Crystal; Symmetry; Method; Result
intermetallic IrNi5Zn6; No. 65; DFT (PBEsol); "density of states within about 0.4 eV of the Fermi energy 0.395 states/eV per atom; arithmetic mean of the Voigt and Reuss shear moduli 47.93 GPa; Young's modulus E in the Hill approximation 132.2 GPa; Poisson's ratio (Voigt–Reuss–Hill average) 0.379; speed of sound (longitudinal, polycrystalline) 4.897 km/s; transverse sound velocity vt of the polycrystalline aggregate 2.161 km/s"
intermetallic AgCu6Ga; No. 38; DFT (PBEsol); "a-axis length 4.235 Å; lattice parameter b 5.209 Å; length of lattice vector c 8.997 Å; crystal density 9.352 g cm⁻³; average nearest-neighbor distance 2.557 Å; average distance d_avg from Ag to the 12 nearest atoms 2.613 Å"